| Formula | Symmetry | System | Theory | Remark | Result |
|---|---|---|---|---|---|
| 4H-SiC | - | P at the Si position paired with a C-on-Si antisite defect (P(Si)–C(Si)), kk configuration on Si sites, total magnetic moment 0 μ_B for q = +1 and 1 μ_B for q = 0 | DD-r2SCAN | one charge is never the lowest (negative U) | mass-weighted structural difference ΔQ = (Σ mi ΔR_i²)^½ between charge states +1 and 0 2.77 amu^½ Å; largest atomic displacement between the +1 and 0 charge states 0.51 Å |
| dissociation of adsorbed N2O into adsorbed NO and N on the Ru(0001) surface precovered with 1.9 MeCp ligands per nm² | - | cell cross-section 1.59 nm^2 | harmonic transition-state theory on r2SCAN+rVV10//rev-vdW-DF2 | the same calculation in rev-vdW-DF2 missed its lab check on clean surfaces' barriers | log10(kf/s⁻¹) at 200 °C 10.7; log10(kf/s⁻¹) at 300 °C 11.1; log10(kf/s⁻¹) at 400 °C 11.3; log10(k_rev/s⁻¹) at 300 °C, per site at unit coverages -8.5; log₁₀ of the reaction probability per gas-surface collision at 300 °C, without blocking by the layer 0.0 |
| amorphous InGaZnO4 with 6.9 OH per nm² | - | band of the O-H stretch of OH bonded to Ga (one mode per cell) at the reacting site before the step O-SiH2(NEt2)* + H2O → O-SiH2(OH)* + HNEt2 (earlier: SiH2(NEt2)2 binds at O-H and loses NEt2 as HNEt2), 1.2 nm² cell | GGA-PBEsol | one small patch, and a learned potential made the glass | ⟨d⟩ of the stretching bonds 0.973 Å |
| zinc blende GaP | F-43m | O at the P position paired with O at the P position (O(P)–O(P)), charge -2, atom: O with 3 Ga at 1.94 to 1.99 Å, part of the defect | PBEsol ΔSCF on r2SCAN geometries | such values missed their lab check; one k-point can split like atoms by about 0.3 eV | O 1s XPS chemical shift vs. O on the P site (q = +1) -0.93 eV |